Simulation summary

compound & space group & method & inelastic mean free path of electrons at 5 eV by G0W0 [nm] & lifetime of holes at 2 eV by G0W0 [fs] & inelastic mean free path of holes at 2 eV by G0W0 [nm] \\
\hline
Ag2Te3 & R-3m & G0W0@r2SCAN & 2.1 & 4.4 & 3.4 \\